DD-RSH-CAM predicts that Agᵢ in cubic La₂O₃ (space group Ia-3) (remark: a lower state may be missing; the carriers may be the host's own; a charge may not be stable; this method missed its lab check on levels) has an E_ZPL (electron capture, initial charge +2) of 4.71 eV, a lattice reorganization energy λ (e⁻ capture, initial q = +2) of 1.46 eV, a PL peak position for radiative electron capture by the +2 charge state of 3.25 eV and an emission linewidth at 300 K for electron capture by the +2 charge state of 0.73 eV.

DD-RSH-CAM predicts that Ca on Y's site in YAG (Y3Al5O12) (space group Ia-3d) (remark: a lower state may be missing; a charge may not be stable; this method missed its lab check on levels) has an E_ZPL (electron capture, initial charge 0) of 6.02 eV, a lattice reorganization energy λ (e⁻ capture, initial q = 0) of 1.56 eV, an average vibrational quantum for electron capture by a centre of charge 0 of 67 meV, a lower bound on the Huang–Rhys factor S for electron capture in charge state 0 of 23.1, a classical electron capture barrier for charge state 0 of 3.18 eV and a PL peak position for radiative electron capture by the 0 charge state of 4.46 eV.

hybrid DFT (HSE06) gives Mn on Mg's site in rutile MgF2 (space group P42/mnm) (remark: this method missed its lab check on levels) an E_ZPL (electron capture, initial charge +1) of 5.96 eV, a lattice reorganization energy λ (e⁻ capture, initial q = +1) of 2.48 eV, an average vibrational quantum for electron capture by a centre of charge +1 of 71 meV, a lower bound on the Huang–Rhys factor S for electron capture in charge state +1 of 35.1, a classical electron capture barrier for charge state +1 of 1.22 eV and a PL peak position for radiative electron capture by the +1 charge state of 3.48 eV.

r2SCAN with HSE06 band edges predicts that interstitial N in PbZrO3 (space group Pbam) (remark: a lower state may be missing) has an E_ZPL (electron capture, initial charge 0) of 2.15 eV, a lattice reorganization energy λ (e⁻ capture, initial q = 0) of 1.17 eV and an emission linewidth at 300 K for electron capture by the 0 charge state of 0.69 eV.

DD-RSH-CAM gives Ta_Sc in cubic Sc₂O₃ (Wyckoff position 24d, coordinated by 6 O at an average distance of 2.12 Å) an E_ZPL (hole capture, initial charge +1) of 5.46 eV, an E_rel (h⁺ capture at q = +1) of 1.19 eV, a mean phonon energy ħω for hole capture at q = +1 of 83 meV, a lower-bound estimate of the Huang–Rhys parameter S for hole trapping in charge state +1 of 14.3, a classical energy barrier for hole capture by multiphonon emission at charge +1 of 3.84 eV and a peak photon energy emitted if hole capture by the +1 charge state is radiative of 4.27 eV.

r2SCAN with HSE06 band edges predicts that Alᵢ in zircon (ZrSiO₄) (remark: a lower state may be missing) has an E_ZPL (hole capture, initial charge +1) of 4.50 eV, an E_rel (h⁺ capture at q = +1) of 2.24 eV, a mean phonon energy ħω for hole capture at q = +1 of 67 meV, a classical energy barrier for hole capture by multiphonon emission at charge +1 of 0.57 eV and an emission linewidth at 300 K for hole capture by the +1 charge state of 0.98 eV.

r2SCAN+rVV10 with HSE06 band edges predicts that Crᵢ in Al₄Sb₃As (space group P-43m) (ordered phase of the alloy) (remark: a lower state may be missing; a charge may not be stable) has an E_ZPL (electron capture, initial charge +2) of 1.19 eV, a lattice reorganization energy λ (e⁻ capture, initial q = +2) of 0.12 eV, an average vibrational quantum for electron capture by a centre of charge +2 of 26 meV, a lower bound on the Huang–Rhys factor S for electron capture in charge state +2 of 4.5, a classical electron capture barrier for charge state +2 of 2.43 eV and an emission linewidth at 300 K for electron capture by the +2 charge state of 0.19 eV.

r2SCAN with HSE06 band edges + a polaron self-interaction correction gives Cu_In in InAlP₂ (indium aluminum phosphide) (space group P-4m2) (remark: this method missed its lab check on levels) an E_ZPL (electron capture, initial charge -1) of 1.04 eV, a lattice reorganization energy λ (e⁻ capture, initial q = -1) of 0.14 eV, an average vibrational quantum for electron capture by a centre of charge -1 of 35 meV, a lower bound on the Huang–Rhys factor S for electron capture in charge state -1 of 4.1, a classical electron capture barrier for charge state -1 of 1.37 eV and an emission linewidth at 300 K for electron capture by the -1 charge state of 0.22 eV.

hybrid DFT (HSE06) gives vanadium incorporated on the zinc sublattice in MgZnSe₂ (magnesium zinc selenide) (space group P-4m2) (ordered phase of the alloy) (remark: this method missed its lab check on levels) an E_ZPL (hole capture, initial charge 0) of 1.52 eV, an E_rel (h⁺ capture at q = 0) of 0.46 eV, a mean phonon energy ħω for hole capture at q = 0 of 27 meV, a lower-bound estimate of the Huang–Rhys parameter S for hole trapping in charge state 0 of 17.4, a classical energy barrier for hole capture by multiphonon emission at charge 0 of 0.60 eV and a peak photon energy emitted if hole capture by the 0 charge state is radiative of 1.06 eV.

r2SCAN with HSE06 band edges gives vanadium incorporated on the titanium sublattice in tetragonal TiBaO₃ (remark: the perfect host is probably unstable at 0 K; this method missed its lab check on levels) an E_ZPL (hole capture, initial charge 0) of 2.30 eV, an E_rel (h⁺ capture at q = 0) of 1.00 eV, a mean phonon energy ħω for hole capture at q = 0 of 70 meV, a lower-bound estimate of the Huang–Rhys parameter S for hole trapping in charge state 0 of 14.2, a classical energy barrier for hole capture by multiphonon emission at charge 0 of 0.42 eV and an emission linewidth at 300 K for hole capture by the 0 charge state of 0.67 eV.

hybrid DFT (HSE06) predicts that Pdᵢ in Pb₂ZrTiO₆ (lead zirconium titanium oxide) (space group R3m) (remark: a lower state may be missing; this method missed its lab check on levels) has an E_ZPL (hole capture, initial charge +1) of 2.14 eV, an E_rel (h⁺ capture at q = +1) of 1.34 eV, a peak photon energy emitted if hole capture by the +1 charge state is radiative of 0.80 eV and an emission linewidth at 300 K for hole capture by the +1 charge state of 0.71 eV.

hybrid DFT (HSE06) predicts that Co_Zn in Zn₄SeS₃ (space group P-43m) (ordered phase of the alloy) (remark: this method missed its lab check on levels) has an E_ZPL (hole capture, initial charge -1) of 2.82 eV, an E_rel (h⁺ capture at q = -1) of 0.29 eV, a mean phonon energy ħω for hole capture at q = -1 of 26 meV, a lower-bound estimate of the Huang–Rhys parameter S for hole trapping in charge state -1 of 11.4, a classical energy barrier for hole capture by multiphonon emission at charge -1 of 5.45 eV and a peak photon energy emitted if hole capture by the -1 charge state is radiative of 2.52 eV.

r2SCAN+rVV10 with HSE06 band edges gives Crᵢ in α-MoTe₂ (remark: a lower state may be missing) an E_ZPL (hole capture, initial charge 0) of 0.86 eV, an E_rel (h⁺ capture at q = 0) of 0.11 eV, a mean phonon energy ħω for hole capture at q = 0 of 21 meV, a lower-bound estimate of the Huang–Rhys parameter S for hole trapping in charge state 0 of 5.1, a classical energy barrier for hole capture by multiphonon emission at charge 0 of 1.27 eV and an emission linewidth at 300 K for hole capture by the 0 charge state of 0.18 eV.

DD-RSH-CAM predicts that Mnᵢ in ScAl₇N₈ (scandium aluminum nitride) (space group Cm) (ordered phase of the alloy) (remark: a lower state may be missing; this method missed its lab check on levels) has an E_ZPL (electron capture, initial charge +3) of 4.31 eV, a lattice reorganization energy λ (e⁻ capture, initial q = +3) of 0.63 eV, an average vibrational quantum for electron capture by a centre of charge +3 of 119 meV, a classical electron capture barrier for charge state +3 of 5.34 eV, a PL peak position for radiative electron capture by the +3 charge state of 3.68 eV and an emission linewidth at 300 K for electron capture by the +3 charge state of 0.65 eV.

r2SCAN with HSE06 band edges gives Mo_Ta in orthorhombic Ta₂Bi₂SrO₉ (space group Cmc2₁) an E_ZPL (hole capture, initial charge 0) of 2.66 eV, an E_rel (h⁺ capture at q = 0) of 0.84 eV, a mean phonon energy ħω for hole capture at q = 0 of 84 meV, a lower-bound estimate of the Huang–Rhys parameter S for hole trapping in charge state 0 of 10.0, a classical energy barrier for hole capture by multiphonon emission at charge 0 of 0.99 eV and an emission linewidth at 300 K for hole capture by the 0 charge state of 0.65 eV.

DD-RSH-CAM gives Pb_Ga in luzonite-type AlGa₃As₄ (ordered phase of the alloy) (remark: this method missed its lab check on levels) an E_ZPL (hole capture, initial charge 0) of 1.43 eV, an E_rel (h⁺ capture at q = 0) of 0.16 eV, a mean phonon energy ħω for hole capture at q = 0 of 28 meV, a lower-bound estimate of the Huang–Rhys parameter S for hole trapping in charge state 0 of 5.7, a classical energy barrier for hole capture by multiphonon emission at charge 0 of 2.56 eV and a peak photon energy emitted if hole capture by the 0 charge state is radiative of 1.27 eV.